Simulation summary

Calculations on Re1 S1 Se1 (P-6m2) with rev-vdW-DF2 yield an elastic stiffness coefficient c33 of 63.81 GPa and an elastic stiffness coefficient c44 of 17.99 GPa.
Calculations on C1 N2 Ta2 Ti1 (Cm) with vdW-DF yield a volume of 11.8 A^3/atom.
Calculations on PdSi (P213) with SevenNet-0 (machine-learned potential) yield a lowest q = 0 optical phonon frequency ν_opt (minus sign if imaginary) of 38.68 1/cm.
Calculations on ZrTiGe2 (Pmmn) with GGA-PBEsol yield a D(E) averaged from about 0.4 eV below to about 0.4 eV above E_F of 0.470 states/eV per atom.